First-principles data

r2SCAN predicts that P substituting for Al at the Σ3 (112)[1-10] symmetric tilt grain boundary in CsCl-type RuAl (4.59 solute atoms per nm²) (remark: the solute's site lies off the boundary plane) has a minimum P–Ru separation of 2.35 Å, a minimum P–Al separation of 2.70 Å, a net Bader charge of the P solute atom of -0.44 e and a normal expansion relative to the clean grain boundary of -0.05 Å.

r2SCAN predicts that the P-containing (21-31) twin boundary (TB) in HCP Ru (interstitial solute, 1.07×10¹⁴ atoms/cm²) has a minimum P–Ru separation of 2.20 Å, a net Bader charge of the P solute atom of -0.15 e and a normal expansion relative to the clean grain boundary of 0.09 Å.